GaO7SbY2 in Imma (at 300 K) was studied in r2SCAN, where its κ_L equals 3.1 W/m-K, its lattice contribution to thermal conductivity in the isotopically pure limit equals 3.1 W/m-K, its polycrystalline lattice thermal conductivity (100 nm grain size) equals 2.4 W/m-K, its lattice thermal diffusivity α_L equals 1.2 mm²/s, its isochoric volumetric heat capacity equals 2.64 MJ/(m³ K) and its anharmonic phonon linewidth as a percentage of phonon frequency (weighted by heat capacity) equals 4.8.
Within r2SCAN+rVV10, S3SeZr2 in Pmn21 (at 300 K) is found to have a lattice contribution to the thermal conductivity parallel to a of 11 W/m-K, a κ_L,b of 9.6 W/m-K and a lattice part of the thermal conductivity along c of 2.1 W/m-K.
AgCrF6Mg in P-31c (at 600 K) was studied in r2SCAN+U, where its κ_L equals 1.3 W/m-K, its lattice contribution to thermal conductivity in the isotopically pure limit equals 1.3 W/m-K, its polycrystalline lattice thermal conductivity (100 nm grain size) equals 1.2 W/m-K, its lattice thermal diffusivity α_L equals 0.44 mm²/s, its isochoric volumetric heat capacity equals 2.92 MJ/(m³ K) and its anharmonic phonon linewidth as a percentage of phonon frequency (weighted by heat capacity) equals 6.8.
Ba3O9Te2 in P63/mmc (at 600 K) was studied in r2SCAN, where its κ_L equals 1.2 W/m-K, its lattice contribution to thermal conductivity in the isotopically pure limit equals 1.2 W/m-K, its polycrystalline lattice thermal conductivity (100 nm grain size) equals 1.1 W/m-K, its lattice thermal diffusivity α_L equals 0.49 mm²/s, its isochoric volumetric heat capacity equals 2.52 MJ/(m³ K) and its anharmonic phonon linewidth as a percentage of phonon frequency (weighted by heat capacity) equals 6.2.